Calculated properties

Compound; Case; Theory; Remark; O 1s binding energy shift in the initial-state approximation, relative to the O mean in the pristine film [eV]; ΔEB(O 1s, initial state) with respect to the same site in the defect-free cell [eV]
low-density non-crystalline InGaZnO4 (mass density 5.53 g/cm³); "O atom (bonded to 1 In, 1 Ga and 2 Zn; 3.89 Å from the defect) at an O vacancy (charge +2; the missing O was bonded to 3 In and 1 Zn; nearest metals In at 2.2 Å, In at 2.4 Å, In at 2.8 Å, In at 3.3 Å and Zn at 3.5 Å)"; r2SCAN; "not checked against measurements; a learned potential made the glass; includes a lasting rearrangement of the glass; without the cell's charged background, about 0.2 eV higher per unit of positive charge; with the core hole its sign may differ"; 0.40; -0.17